formula	space group	case	experiment	method	result
ReAlSi	I4mm	-	-	HSE06	calculated Eg^dir 1.44 eV; crystal density 9.97 g cm⁻³; energy relative to competing phases 16 meV per atom
CaWO4	I41/a	-	formation enthalpy = -1645.2 kJ/mol (scheelite, 298.15 K)	r²SCAN0	formation enthalpy -2.82 eV atom⁻¹
Sr3Ru2Sb4O18	P-31m	-	-	r²SCAN	crystal density 5.34 g cm⁻³; energy relative to competing phases 1 meV per atom; cohesive energy (E_coh) 4.85 eV atom⁻¹
zinc-blende MgSe	F-43m	-	-	DD-r²SCANH with spin-orbit coupling	energy by which the lowest direct gap exceeds the band gap with the DD-r2SCANH functional 0.00 eV
CsSbTe₄	C2/c	-	-	r²SCAN+rVV10	magnetic moment 0.00 μB/atom
Pb₇Bi₄Te₁₁Se₂	P1̄	temperature: 300	-	r²SCAN+rVV10	r2SCAN Boltzmann-transport lattice thermal conductivity κl along the best-conducting direction at 300 K 0.73 W/(m·K); κL (avg., isotopically pure, 300 K, r2SCAN-BTE) 0.65 W/(m·K); Γ_4ph/Γ_total of heat-carrying phonons at 300 K (r2SCAN, BTE) 8.3 %; κ-weighted median phonon MFP (r2SCAN, BTE, 300 K) 23.7 nm; lattice contribution to the thermal conductivity along a at 300 K (Boltzmann transport, r2SCAN functional) 0.68 W/(m·K); lattice contribution to the thermal conductivity along b at 300 K (Boltzmann transport, r2SCAN meta-GGA) 0.64 W/(m·K)
Fe₂GeS₄(211) surface	P4̄2m	-	-	r²SCAN	specific surface energy 0.54 J m⁻²
Cs₂Al₂OSe₃	P1̄	temperature: 300	-	Boltzmann equation in r²SCAN	orientationally averaged κ_lat at 300 K from r2SCAN 0.41 W/(m·K); lattice thermal conductivity along the least conductive direction at 300 K (BTE, r2SCAN) 0.19 W/(m·K); κph anisotropy ratio (max/min, 300 K, r2SCAN-BTE) 4.28; mean ratio of phonon line width to phonon frequency at 300 K (DFT-BTE, r2SCAN) 6.10 %; relative coherence contribution to the lattice thermal conductivity at 300 K (BTE, r2SCAN) 32.00 %